| crystal | system | theory | remark | result |
|---|---|---|---|---|
| a-SiO2 on a-InGaZnO4 (model 2) | added F atom (bonded to 1 Si at 1.57 Å; 2.8 Å into the amorphous SiO2 from the interface) at an O vacancy with added 2 F (charge 0; 5.3 Å into the amorphous SiO2 from the interface) in a stack | PBEsol ΔSCF on HSE06 geometries | atoms' shifts narrowly missed their lab check; one small model of the interface | XPS binding energy of F 1s from the valence-band edge of amorphous InGaZnO4, with single-line calibration to experiment 684.91 eV |
| bare monoclinic HfO2(001) | F atom (bonded to C; F-C 1.32 Å; one of 2 alike) of intact adsorbed hexafluoroacetylacetone (enol), coverage 0.95 per nm² | r²SCAN ΔSCF on r²SCAN+rVV10 geometries | its lab check passed, but had no case like this; the surface is metastable, as it has a lower form; at best metastable, as a reacted form is lower; a bond of the surface opens | BE(F 1s) relative to E_vac of the surface prior to adsorption (single-line experimental calibration) 694.29 eV |
| ZnO(10-10) (wurtzite), fluorinated, 11.9 F per square nanometre | surface F atom (bonded to Zn; 2.4 Å below the adsorbate-free surface's top heavy atom) beside reacted SiCl4 (split into Cl3Si (on O) and Cl (on Zn)), coverage 0.75 per nm² | r²SCAN ΔSCF on r²SCAN+rVV10 geometries | its lab check passed, but had no case like this; the surface is metastable, as it has a lower form; other products may be lower | BE(F 1s) relative to E_vac of the surface prior to adsorption (single-line experimental calibration) 690.90 eV |
| pristine aluminum (111) substrate | F atom (bonded to W, and to Al of the surface; one of 3 alike) of intact adsorbed WF6, coverage 0.91 per nm² | r²SCAN ΔSCF on r²SCAN+rVV10 geometries | its lab check passed, but had no case like this; partly dissociated, with a bond stretched by over 18%; at best metastable, as a reacted form is lower | F 1s binding energy (referenced to the Fermi level, calibrated to one measured line) 685.07 eV |
| clean NiSi(010) surface (indexed in Pnma with b as the shortest axis) | F atom (bonded to Ta, and to Ni of the surface) of intact adsorbed TaF5, coverage 0.89 per nm² | RPBE ΔSCF on r²SCAN+rVV10 geometries | its lab check passed, but had no case like this; the thin slab distorts; the surface is metastable, as it has a lower form; partly dissociated, with a bond stretched by over 18%; at best metastable, as a reacted form is lower | F 1s binding energy (referenced to the Fermi level, calibrated to one measured line) 684.95 eV |
| bilayer of a-HfO2 on top of a-Al2O3 | added F atom (bonded to 1 Al at 1.91 Å and 1 Hf at 2.12 Å with an angle of 139°; 0.1 Å into the amorphous Al2O3 from the interface) at an O vacancy with added F (charge +1; 0.1 Å into the amorphous Al2O3 from the interface) in a stack | PBEsol ΔSCF on HSE06 geometries | atoms' shifts narrowly missed their lab check; one small model of the interface; includes a wider rearrangement of the stack; atoms move off their sites | core-level F 1s binding energy (on a scale that puts the mean O 1s line of the amorphous Al2O3 at 531 eV, calibrated to one measured line of each element) 685.10 eV |
| TMS-functionalized α-cristobalite SiO2(101) with 2.4 O-TMS and 2.4 OH per nm² | F atom (in a molecule with no bond to the surface; bonded to C; one of 3 alike) of intact adsorbed CF3COOH, coverage 0.61 per nm² | HSE06 ΔSCF on r²SCAN+rVV10 geometries | its lab check passed, but had no case like this; one of several forms of this termination; at best metastable, as a reacted form is lower | BE(F 1s) relative to E_vac of the surface prior to adsorption (single-line experimental calibration) 693.50 eV |
| β-Si3N4(0001) surface with 6.0 OH and 6.0 NH groups per nm² | F atom (bonded to B) of intact adsorbed BF3, coverage 0.67 per nm² | HSE06 ΔSCF on r²SCAN+rVV10 geometries | its lab check passed, but had no case like this; the surface is metastable, as it has a lower form; a bond of the surface opens | BE(F 1s) relative to E_vac of the surface prior to adsorption (single-line experimental calibration) 690.72 eV |
| Ge(100)-(2×1), with one OH and one H on each dimer, and every OH on the same side of the row | F atom (in ClF, which has no bond to the surface; bonded to Cl; accepting an H bond from O) of reacted ClF3 (split into ClF (with no bond to the surface) and 2 × F (on Ge)), coverage 0.78 per nm² | PBEsol ΔSCF on r²SCAN+rVV10 geometries | other products may be lower; less sure, as electrons probably drifted into a level that the hole pulls down; a charge-transfer final state, so the main line may lie higher | BE(F 1s) relative to E_vac of the surface prior to adsorption (single-line experimental calibration) 689.49 eV |
| clean Si0.5Ge0.5(100)-p(2×2) with buckled dimers | F atom (in F3S; bonded to S; F-S 1.75 Å; one of 2 alike) of reacted SF6 (split into F3S (on Ge), F (on Ge) and 2 × F (on Si)), coverage 0.82 per nm² | HSE06 ΔSCF on r²SCAN+rVV10 geometries | its lab check passed, but had no case like this; one random arrangement of the alloy; other products may be lower | BE(F 1s) relative to E_vac of the surface prior to adsorption (single-line experimental calibration) 688.89 eV |
| dimerized Si(100) (2×1) with a monolayer of F, one on each dimer atom | surface F atom (bonded to Si, and to Al of the adsorbate; 0.1 Å above the adsorbate-free surface's top heavy atom) beside intact adsorbed AlCl3, coverage 0.85 per nm² | r²SCAN ΔSCF on r²SCAN+rVV10 geometries | its lab check passed, but had no case like this; at best metastable, as a reacted form is lower | BE(F 1s) relative to E_vac of the surface prior to adsorption (single-line experimental calibration) 693.48 eV |
| (111)-oriented TiN with one NH on every N site of the next growth layer | F atom (bonded to Ti of the surface) of adsorbed atomic F, coverage 1.08 per nm² | RPBE ΔSCF on r²SCAN+rVV10 geometries | its lab check passed, but had no case like this; an idealized termination; a bond of the surface opens; the hole is probably overscreened in this small cell | F 1s binding energy (referenced to the Fermi level, calibrated to one measured line) 685.53 eV |
| pristine copper (111) substrate | F atom (bonded to C; one of 3 alike) of intact adsorbed CF3I, coverage 1.14 per nm² | r²SCAN ΔSCF on r²SCAN+rVV10 geometries | its lab check passed, but had no case like this; a charge-transfer final state, so the main line may lie higher | F 1s binding energy (referenced to the Fermi level, calibrated to one measured line) 687.52 eV |
| bare GaN(10-10) | F atom (bonded to B, and to Ga of the surface) of intact adsorbed BF3, coverage 1.01 per nm² | r²SCAN ΔSCF on r²SCAN+rVV10 geometries | its lab check passed, but had no case like this; partly dissociated, with a bond stretched by over 18% | BE(F 1s) relative to E_vac of the surface prior to adsorption (single-line experimental calibration) 690.79 eV |
| clean GaAs(110) surface | F atom (bonded to Ga of the surface) of reacted ClF3 (split into Cl (on As), F (on As) and 2 × F (on Ga)), coverage 0.74 per nm² | HSE06 ΔSCF on r²SCAN+rVV10 geometries | its lab check passed, but had no case like this; other products may be lower | BE(F 1s) relative to E_vac of the surface prior to adsorption (single-line experimental calibration) 688.63 eV |
| hydroxylated monoclinic ZrO2(-111) surface (4.5 bridging OH/nm²) | F atom (bonded to C; one of 2 alike) of intact adsorbed hexafluorobutadiene, coverage 0.75 per nm² | r²SCAN ΔSCF on r²SCAN+rVV10 geometries | its lab check passed, but had no case like this | BE(F 1s) relative to E_vac of the surface prior to adsorption (single-line experimental calibration) 693.08 eV |
| Ru(0001), with a quarter layer of O in hcp hollows (2×2) | F atom (bonded to Ti, and to Ru of the surface; one of 2 alike) of intact adsorbed TiF4, coverage 0.99 per nm² | r²SCAN ΔSCF on r²SCAN+rVV10 geometries | its lab check passed, but had no case like this; a bond of the surface opens | F 1s binding energy (referenced to the Fermi level, calibrated to one measured line) 683.75 eV |